Calculated properties

Calculations on interstitial H near the orthorhombic HfO2(100)/amorphous Al2O3 interface (3.6 Å inside a-Al2O3 from interface 1, coordinated by 1 O (q = +1) or 2 Al (q = -1)) with TASK (remark: one site in one model; a metastable level in HSE06; includes a wider rearrangement of the stack; the same calculation in HSE06 missed its lab check) yield a transition level above valence band of orthorhombic HfO2 (+1/0) of 5.14 eV.